Simulation summary

r2SCAN+rVV10 predicts that the removal of one surface atom as ZnF2(g) on rearranged form of amorphous InGaZnO4 with OH, after adsorbing 6.9 HF per nm² (1.16 nm² cell) (remark: not checked against measurements; a rebuilt layer, which a real surface needn't reach; an upper bound; one patch of a glass that a learned potential made) has an energy of removal at the most favourable site found, using surface ligands where any are needed of 3.43 eV.
r²SCAN predicts that an H atom (of a hydroxyl; nearest O at 1.001 and 1.62 Å; its O has Ga at 1.93 Å (which has 5 O), In at 2.19 Å (6 O)) at interstitial H (charge -1; as a hydroxyl; nearest metals Ga at 2.3 Å, In at 2.5 Å, In at 2.7 Å, In at 2.9 Å and Zn at 3.2 Å) in amorphous InGaZnO_x (In/Ga/Zn molar ratio 2/2/1) (remark: such values missed their lab check, which had only other elements; a learned potential made the glass; metals trap two of the electrons, and in HSE06 such forms are almost never as stable as charge +1) has a quadrupolar coupling C_Q(²H) of 0.185 MHz and a quadrupolar asymmetry parameter η$_Q$ of 0.11.
HSE predicts that a N–F defect pair (N$_{O}$–F$_{i}$) in α-quartz SiO$_2$ (No. 154) (charge +1, spin 1/2, about C1 symmetry, nucleus: Si with 3 O at 1.58 to 1.59 Å and 1 N at 1.85 Å, 1.85 Å from the atom with the most spin) (remark: the isotropic part lacks core polarization) has an eigenvalue of A(²⁹Si) closest to zero of 22.7 MHz, a ²⁹Si A-tensor principal component of second-largest magnitude of 23.0 MHz and a largest-magnitude principal value of the ²⁹Si hyperfine tensor of 23.5 MHz.
HSE06 on r2SCAN+rVV10 geometries predicts that a vacuum-separated HfO$_2$ (100) slab containing 6 cation layers and constructed from the monoclinic structure (space group P21/c) (surface loading of 4 H$_2$O for every 27 Å² of each face) (remark: this method missed its lab check; some molecules are loosely bound and turn easily; sensitive to the arrangement of H; the k-mesh can miss a band edge) has an ionisation potential from the bulk valence band maximum averaged over the two faces of 8.54 eV.